{"formula": "rhombohedral Ag₂AuPt", "sg": "R3̄m, rhombohedral", "case": "under uniaxial strain of +1.2% in the [0001] direction", "xc": "DFT-PBEsol", "near-Fermi-level density of states (DOS, window half-width ≈ 0.2 eV) [states/eV per atom]": 0.338, "average Fermi velocity [10⁵ m/s]": 9.586, "uniaxial stress (+ tensile, − compressive) [GPa]": 2.078}